We ran RPBE ΔSCF on r2SCAN+rVV10 geometries on a surface Ru atom (bonded to 9 Ru, and to C of the adsorbate; 0.1 Å above the adsorbate-free surface's top heavy atom) beside the adsorbed product of the step Ni(CO)4 → Ni(CO)3* + CO* on bare Ru(0001) (coverage 0.99 per nm²) (remark: its lab check passed, but had no case like this; the product may have lower forms) and found that its core-level Ru 3d5/2 binding energy (from the Fermi level, calibrated to one measured line) is 279.92 eV and its core-level Ru 3d5/2 binding-energy shift (relative to the substrate's own line) is -0.08 eV.

We ran PBEsol ΔSCF on r2SCAN+rVV10 geometries on a surface Ru atom (bonded to H, 6 Al and 4 Ru, and to S of the adsorbate; 0.2 Å above the adsorbate-free surface's top heavy atom) beside reacted BuSH (split into C4H9S (on Ru) and H (on Ru)) on bare RuAl(110) (coverage 1.00 per nm²) (remark: its lab check passed, but had no case like this; its calibration, in a metal, may not carry over; other products may be lower) and found that its core-level Ru 3d5/2 binding energy (from the Fermi level, calibrated to one measured line) is 279.07 eV.